First-principles data

Q: What does scalar-relativistic LDA give for an isolated pair of neutral Ar and Sb atoms (lowest electronic state found, relative to the separate atoms) (remark: not checked against measurements)?
A: The E$_{int}$ at R = 3.25 Å is 0.013 eV, the E$_{int}$ at R = 3.5 Å is -0.032 eV and the E$_{int}$ at R = 3.75 Å is -0.042 eV.

Q: What does scalar-relativistic ωB97M-V give for a pair of neutral Ne and Sb atoms in vacuum (lowest-energy state found, with respect to the isolated atoms) (remark: not checked against measurements)?
A: The E$_{int}$ at R = 0.5 Å is 1001.1 eV, the E$_{int}$ at R = 0.6 Å is 569.7 eV, the E$_{int}$ at R = 0.7 Å is 347.6 eV, the E$_{int}$ at R = 0.8 Å is 223.3 eV, the E$_{int}$ at R = 0.9 Å is 143.7 eV and the E$_{int}$ at R = 1 Å is 90.10 eV.

Q: What does scalar-relativistic LDA give for a pair of neutral P and Os atoms in vacuum (lowest-energy state found, with respect to the isolated atoms) (remark: not checked against measurements)?
A: The E$_{int}$ at R = 0.25 Å is 10533.2 eV, the E$_{int}$ at R = 0.3 Å is 6717.2 eV, the E$_{int}$ at R = 0.35 Å is 4499.6 eV, the E$_{int}$ at R = 0.4 Å is 3122.3 eV, the E$_{int}$ at R = 0.45 Å is 2209.0 eV and the E$_{int}$ at R = 0.5 Å is 1588.6 eV.

Task: estimate the scalar-relativistic ωB97M-V result for a pair of neutral S and In atoms in vacuum (lowest-energy state found, with respect to the isolated atoms) (remark: not checked against measurements).
Answer: E$_{int}$ at R = 0.7 Å 509.9 eV, E$_{int}$ at R = 0.8 Å 304.8 eV, E$_{int}$ at R = 0.9 Å 186.4 eV, E$_{int}$ at R = 1 Å 117.9 eV, E$_{int}$ at R = 1.1 Å 76.58 eV and E$_{int}$ at R = 1.2 Å 50.28 eV

Task: estimate the scalar-relativistic MP2 result for a pair of neutral Na and Re atoms in vacuum (lowest-energy state found, with respect to the isolated atoms) (remark: not checked against measurements; lacks spin-orbit coupling, which matters here).
Answer: E$_{int}$ at R = 1.5 Å 13.17 eV, E$_{int}$ at R = 1.6 Å 9.429 eV, E$_{int}$ at R = 1.8 Å 5.115 eV, E$_{int}$ at R = 2 Å 2.892 eV and E$_{int}$ at R = 2.6 Å 0.285 eV

Q: What does scalar-relativistic ωB97M-V give for an isolated pair of neutral H and Ca atoms (lowest electronic state found, relative to the separate atoms) (remark: not checked against measurements)?
A: The E$_{int}$ at R = 0.25 Å is 351.4 eV, the E$_{int}$ at R = 0.3 Å is 247.8 eV, the E$_{int}$ at R = 0.35 Å is 178.4 eV, the E$_{int}$ at R = 0.4 Å is 130.2 eV, the E$_{int}$ at R = 0.45 Å is 96.27 eV and the E$_{int}$ at R = 0.5 Å is 72.15 eV.

Task: estimate the scalar-relativistic PBE0 result for a pair of neutral Ti and Te atoms in vacuum (lowest-energy state found, with respect to the isolated atoms) (remark: not checked against measurements).
Answer: E$_{int}$ at R = 2 Å -0.993 eV and E$_{int}$ at R = 2.2 Å -2.966 eV

Q: What does scalar-relativistic PBE0 give for a pair of neutral Ga and Cs atoms in vacuum (lowest-energy state found, with respect to the isolated atoms) (remark: not checked against measurements)?
A: The E$_{int}$ at R = 1.3 Å is 58.88 eV, the E$_{int}$ at R = 1.4 Å is 41.04 eV, the E$_{int}$ at R = 1.5 Å is 28.75 eV, the E$_{int}$ at R = 1.6 Å is 20.21 eV, the E$_{int}$ at R = 1.8 Å is 10.05 eV and the E$_{int}$ at R = 2 Å is 4.924 eV.

Q: What does scalar-relativistic r2SCAN give for a pair of neutral Fe and Ni atoms in vacuum (lowest-energy state found, with respect to the isolated atoms) (remark: not checked against measurements)?
A: The E$_{int}$ at R = 2 Å is -1.902 eV.

Q: What does scalar-relativistic LDA give for a pair of neutral Tc and Ir atoms in vacuum (lowest-energy state found, with respect to the isolated atoms) (remark: not checked against measurements)?
A: The E$_{int}$ at R = 0.35 Å is 10970.0 eV, the E$_{int}$ at R = 0.4 Å is 7519.8 eV, the E$_{int}$ at R = 0.45 Å is 5224.9 eV, the E$_{int}$ at R = 0.5 Å is 3695.3 eV, the E$_{int}$ at R = 0.6 Å is 1991.9 eV and the E$_{int}$ at R = 0.7 Å is 1143.2 eV.

Q: What does scalar-relativistic ωB97M-V give for a pair of neutral Sr and Mo atoms in vacuum (lowest-energy state found, with respect to the isolated atoms) (remark: not checked against measurements)?
A: The E$_{int}$ at R = 2.4 Å is 1.047 eV, the E$_{int}$ at R = 2.6 Å is 0.449 eV, the E$_{int}$ at R = 2.8 Å is -0.065 eV and the E$_{int}$ at R = 3 Å is -0.337 eV.

Task: estimate the scalar-relativistic PBE0 result for a pair of neutral Sn and I atoms in vacuum (lowest-energy state found, with respect to the isolated atoms) (remark: not checked against measurements).
Answer: E$_{int}$ at R = 0.35 Å 9620.7 eV, E$_{int}$ at R = 0.4 Å 6735.6 eV, E$_{int}$ at R = 0.45 Å 4883.4 eV, E$_{int}$ at R = 0.5 Å 3616.9 eV, E$_{int}$ at R = 0.6 Å 2043.9 eV and E$_{int}$ at R = 0.7 Å 1203.4 eV

Q: What does scalar-relativistic CCSD(T) give for a pair of neutral Ti and Pt atoms in vacuum (lowest-energy state found, with respect to the isolated atoms) (remark: not checked against measurements; lacks spin-orbit coupling, which matters here)?
A: The E$_{int}$ at R = 1 Å is 141.7 eV, the E$_{int}$ at R = 1.1 Å is 85.77 eV, the E$_{int}$ at R = 1.2 Å is 51.50 eV, the E$_{int}$ at R = 1.3 Å is 30.11 eV, the E$_{int}$ at R = 1.4 Å is 16.34 eV and the E$_{int}$ at R = 1.5 Å is 7.786 eV.

Task: estimate the scalar-relativistic MP2 result for a pair of neutral O and Ba atoms in vacuum (lowest-energy state found, with respect to the isolated atoms) (remark: not checked against measurements).
Answer: E$_{int}$ at R = 0.5 Å 872.0 eV, E$_{int}$ at R = 0.6 Å 499.1 eV, E$_{int}$ at R = 0.7 Å 305.2 eV, E$_{int}$ at R = 0.8 Å 190.0 eV, E$_{int}$ at R = 0.9 Å 114.7 eV and E$_{int}$ at R = 1 Å 66.66 eV

Task: estimate the scalar-relativistic MP2 result for a pair of neutral He and Lu atoms in vacuum (lowest-energy state found, with respect to the isolated atoms) (remark: not checked against measurements).
Answer: E$_{int}$ at R = 0.1 Å 8863.4 eV, E$_{int}$ at R = 0.125 Å 6076.0 eV, E$_{int}$ at R = 0.15 Å 4363.5 eV, E$_{int}$ at R = 0.2 Å 2431.5 eV, E$_{int}$ at R = 0.25 Å 1467.7 eV and E$_{int}$ at R = 0.3 Å 949.8 eV

Task: estimate the scalar-relativistic Hartree-Fock result for an isolated pair of neutral Li and Cl atoms (lowest electronic state found, relative to the separate atoms) (remark: not checked against measurements).
Answer: E$_{int}$ at R = 0.25 Å 861.3 eV, E$_{int}$ at R = 0.3 Å 601.9 eV, E$_{int}$ at R = 0.35 Å 428.5 eV, E$_{int}$ at R = 0.4 Å 309.3 eV, E$_{int}$ at R = 0.45 Å 226.7 eV and E$_{int}$ at R = 0.5 Å 168.9 eV

Q: What does scalar-relativistic r2SCAN give for a pair of neutral Mg and Xe atoms in vacuum (lowest-energy state found, with respect to the isolated atoms) (remark: not checked against measurements)?
A: The E$_{int}$ at R = 3 Å is 0.428 eV, the E$_{int}$ at R = 3.25 Å is 0.236 eV, the E$_{int}$ at R = 3.5 Å is 0.125 eV, the E$_{int}$ at R = 3.75 Å is 0.061 eV and the E$_{int}$ at R = 4 Å is 0.026 eV.

Q: What does scalar-relativistic PBE0 give for a pair of neutral Ar and Tc atoms in vacuum (lowest-energy state found, with respect to the isolated atoms) (remark: not checked against measurements)?
A: The E$_{int}$ at R = 0.6 Å is 809.3 eV, the E$_{int}$ at R = 0.7 Å is 494.3 eV, the E$_{int}$ at R = 0.8 Å is 305.7 eV, the E$_{int}$ at R = 0.9 Å is 187.4 eV, the E$_{int}$ at R = 1 Å is 118.3 eV and the E$_{int}$ at R = 1.1 Å is 76.75 eV.

Task: estimate the scalar-relativistic CCSD(T) result for an isolated pair of neutral Li and Lu atoms (lowest electronic state found, relative to the separate atoms) (remark: not checked against measurements).
Answer: E$_{int}$ at R = 0.4 Å 669.1 eV, E$_{int}$ at R = 0.45 Å 479.6 eV, E$_{int}$ at R = 0.5 Å 350.0 eV, E$_{int}$ at R = 0.6 Å 197.3 eV, E$_{int}$ at R = 0.7 Å 119.6 eV and E$_{int}$ at R = 0.8 Å 76.26 eV

Q: What does scalar-relativistic ωB97M-V give for a pair of neutral B and Y atoms in vacuum (lowest-energy state found, with respect to the isolated atoms) (remark: not checked against measurements)?
A: The E$_{int}$ at R = 0.4 Å is 839.0 eV, the E$_{int}$ at R = 0.45 Å is 608.4 eV, the E$_{int}$ at R = 0.5 Å is 451.8 eV, the E$_{int}$ at R = 0.6 Å is 265.1 eV, the E$_{int}$ at R = 0.7 Å is 163.4 eV and the E$_{int}$ at R = 0.8 Å is 101.3 eV.

Task: estimate the scalar-relativistic r2SCAN result for a pair of neutral Br and Re atoms in vacuum (lowest-energy state found, with respect to the isolated atoms) (remark: not checked against measurements).
Answer: E$_{int}$ at R = 0.8 Å 540.4 eV, E$_{int}$ at R = 0.9 Å 334.0 eV and E$_{int}$ at R = 1 Å 210.5 eV

Task: estimate the scalar-relativistic ωB97M-V result for a pair of neutral Zn and Sr atoms in vacuum (lowest-energy state found, with respect to the isolated atoms) (remark: not checked against measurements).
Answer: E$_{int}$ at R = 1.2 Å 57.11 eV, E$_{int}$ at R = 1.3 Å 39.09 eV, E$_{int}$ at R = 1.4 Å 27.29 eV, E$_{int}$ at R = 1.5 Å 19.50 eV, E$_{int}$ at R = 1.6 Å 14.31 eV and E$_{int}$ at R = 1.8 Å 8.335 eV

Q: What does scalar-relativistic Hartree-Fock give for an isolated pair of neutral N and Si atoms (lowest electronic state found, relative to the separate atoms) (remark: not checked against measurements)?
A: The E$_{int}$ at R = 0.1 Å is 7488.8 eV, the E$_{int}$ at R = 0.125 Å is 5262.6 eV, the E$_{int}$ at R = 0.2 Å is 2366.4 eV, the E$_{int}$ at R = 0.25 Å is 1547.5 eV, the E$_{int}$ at R = 0.3 Å is 1045.0 eV and the E$_{int}$ at R = 0.35 Å is 722.1 eV.

Q: What does scalar-relativistic LDA give for a pair of neutral Kr and Sb atoms in vacuum (lowest-energy state found, with respect to the isolated atoms) (remark: not checked against measurements)?
A: The E$_{int}$ at R = 3.5 Å is -0.034 eV and the E$_{int}$ at R = 3.75 Å is -0.053 eV.

Task: estimate the scalar-relativistic MP2 result for a pair of neutral Zn and Tl atoms in vacuum (lowest-energy state found, with respect to the isolated atoms) (remark: not checked against measurements).
Answer: E$_{int}$ at R = 0.8 Å 519.6 eV, E$_{int}$ at R = 0.9 Å 323.0 eV and E$_{int}$ at R = 1 Å 205.5 eV

Task: estimate the scalar-relativistic Hartree-Fock result for an isolated pair of neutral In and Sb atoms (lowest electronic state found, relative to the separate atoms) (remark: not checked against measurements).
Answer: E$_{int}$ at R = 0.35 Å 9293.6 eV, E$_{int}$ at R = 0.4 Å 6471.3 eV, E$_{int}$ at R = 0.45 Å 4710.7 eV, E$_{int}$ at R = 0.5 Å 3512.5 eV, E$_{int}$ at R = 0.6 Å 2003.7 eV and E$_{int}$ at R = 0.7 Å 1167.1 eV

Q: What does scalar-relativistic r2SCAN give for a pair of neutral Na and Pd atoms in vacuum (lowest-energy state found, with respect to the isolated atoms) (remark: not checked against measurements)?
A: The E$_{int}$ at R = 0.2 Å is 9328.5 eV, the E$_{int}$ at R = 0.25 Å is 5729.1 eV, the E$_{int}$ at R = 0.3 Å is 3744.1 eV, the E$_{int}$ at R = 0.35 Å is 2588.3 eV, the E$_{int}$ at R = 0.4 Å is 1862.9 eV and the E$_{int}$ at R = 0.45 Å is 1353.0 eV.

Task: estimate the scalar-relativistic r2SCAN result for a pair of neutral B and Zr atoms in vacuum (lowest-energy state found, with respect to the isolated atoms) (remark: not checked against measurements).
Answer: E$_{int}$ at R = 0.125 Å 9355.2 eV, E$_{int}$ at R = 0.15 Å 6753.0 eV, E$_{int}$ at R = 0.2 Å 3930.2 eV, E$_{int}$ at R = 0.25 Å 2550.2 eV, E$_{int}$ at R = 0.3 Å 1736.4 eV and E$_{int}$ at R = 0.35 Å 1200.8 eV

Task: estimate the scalar-relativistic ωB97M-V result for an isolated pair of neutral F and Xe atoms (lowest electronic state found, relative to the separate atoms) (remark: not checked against measurements).
Answer: E$_{int}$ at R = 1.1 Å 48.78 eV, E$_{int}$ at R = 1.2 Å 29.68 eV, E$_{int}$ at R = 1.3 Å 18.11 eV, E$_{int}$ at R = 1.4 Å 11.06 eV, E$_{int}$ at R = 1.5 Å 6.713 eV and E$_{int}$ at R = 1.6 Å 3.990 eV

Q: What does scalar-relativistic CCSD(T) give for a pair of neutral Li and Pb atoms in vacuum (lowest-energy state found, with respect to the isolated atoms) (remark: not checked against measurements; lacks spin-orbit coupling, which matters here)?
A: The E$_{int}$ at R = 2.2 Å is -0.974 eV.

Task: estimate the scalar-relativistic r2SCAN result for a pair of neutral K and Hf atoms in vacuum (lowest-energy state found, with respect to the isolated atoms) (remark: not checked against measurements).
Answer: E$_{int}$ at R = 0.3 Å 7894.8 eV, E$_{int}$ at R = 0.35 Å 5262.7 eV, E$_{int}$ at R = 0.4 Å 3625.5 eV, E$_{int}$ at R = 0.45 Å 2537.5 eV, E$_{int}$ at R = 0.5 Å 1811.5 eV and E$_{int}$ at R = 0.6 Å 991.7 eV

Task: estimate the scalar-relativistic Hartree-Fock result for a pair of neutral Se and I atoms in vacuum (lowest-energy state found, with respect to the isolated atoms) (remark: not checked against measurements).
Answer: E$_{int}$ at R = 2.2 Å 0.053 eV and E$_{int}$ at R = 2.4 Å -0.643 eV